DFT results

Crystal & Space group & System & Functional & Remark & Result \\
\hline
ferroelectric t-PbTiO$_{3}$(001) (space group P4mm) between O-terminated IrO$_{2}$(110) electrodes in short circuit & - & 11 cation planes thick, ending in PbO, rutile IrO2 strained to fit the film, single domain & LDA on r2SCAN+rVV10 geometries & not checked against measurements; an electrode reconstructed; an interface reacted & through-thickness electric field in the film (positive along P, negative against it) -1.6 MV/cm \\
Ge diffusion in bulk hcp Ru & - & - & PBEsol & the same calculation in r2SCAN missed its lab check & energy difference between substitutional Ge and the most stable state of Ge there 0.00 eV; energy of substitutional Ge paired with an Ru-site vacancy, relative to the lowest-energy Ge state there 2.60 eV \\
In single adatom on wurtzite-structure ZnO (10$\bar{1}$0), no adsorbates & - & - & transition-state theory on rev-vdW-DF2 with r2SCAN+rVV10's prefactor & the same calculation in r2SCAN+rVV10 missed its lab check on barriers & rate constant k$_{hop}$(25 °C) per path, second easiest direction 1.6e-07 s⁻¹; rate constant k$_{hop}$(100 °C) per path, second easiest direction 0.0011 s⁻¹; rate constant k$_{hop}$(250 °C) per path, second easiest direction 27 s⁻¹; rate constant k$_{hop}$(400 °C) per path, second easiest direction 7400 s⁻¹ \\
wurtzite AlN & P63mc & Ca on Al's site next to Mg on Al's site, charge +1, spin 3/2, about Cs symmetry, nucleus: N with 3 Al at 1.90 to 1.95 Å and 1 Ca at 2.23 Å, 3.76 Å from the atom with the most spin, mean of 2 alike & HSE06 & a state with opposed spins is lower; the ground state is unsure & ¹⁴N A-tensor eigenvalue of smallest magnitude -4.21 MHz; ¹⁴N A-tensor eigenvalue of intermediate magnitude -4.27 MHz; A(¹⁴N) principal value (largest in magnitude) 31.2 MHz; core-polarization contribution to the ¹⁴N isotropic hyperfine coupling constant -11.7 MHz \\
a 5-atom Ir cluster on fluorinated α-Al2O3(0001), with 15.3 bridging F per nm² & - & unreacted with the surface & r2SCAN+rVV10 & this method missed its lab check; the flat form isn't level & flat-lying to heaped or upright conversion energy -0.18 eV \\
tetragonal molybdenum disilicide & I4/mmm, tetragonal & cobalt substitutional on molybdenum & optB86b-vdW on r2SCAN geometries & not checked against measurements; may not be converged with the cell's size & solution energy of Co relative to bulk Co and bulk Mo 1.81 eV \\
amorphous AlOF & - & ligand transfer F* + SiHCl(CH3)2 → H* + SiFCl(CH3)2, which hands H to a top Al atom (originally bonded to 4 F and 2 O), surface area of 1.39 nm² per cell & rev-vdW-DF2//r2SCAN+rVV10 & r2SCAN+rVV10 missed its lab check on barriers; a lower path may exist; one site of one small amorphous model; the barrier may be largely the molecule's release from another site; the starting site has a lower form & activation barrier relative to the adsorbed state 1.74 eV; transition-state energy vs. reactants at infinite separation 0.99 eV; reverse activation barrier relative to the adsorbed products 0.26 eV \\
β-gallia & - & beryllium substitutional on gallium complexed with a titanium substitutional on gallium, charge +1, spin 1/2, on the Ga site with 4 O at a mean 1.84 Å and the Ga site with 6 O at a mean 2.00 Å, about Cs symmetry, nucleus: Be with 4 O at 1.59 to 1.92 Å, part of the defect, 1.92 Å from the atom with the most spin & HSE06 & - & net p-electron spin within the atom's projector augmented-wave sphere -0.005 electrons \\